According to HSE06 hybrid DFT, Ba₂AsTaO₆ (Fm3̄m, no. 225) has an atomic volume of 14.1 A^3/atom.
Experimentally, unstrained TiPd2 (MoSi2 type, I4/mmm) has a = 3.24, c = 8.48 Å. According to r2SCAN meta-GGA, TiPd₂ (I4/mmm, no. 139) (+1% axial strain in the [100] direction) has a c of 8.733 Å, a theoretical density of 9.523 g/cc, a ⟨d_NN⟩ of 2.661 Å, a shortest Pd nearest-neighbour distance of 2.661 Å, a longest center-to-vertex distance in the Pd coordination polyhedron of 3.279 Å and a strain averaged over the two transverse directions of -0.728 %.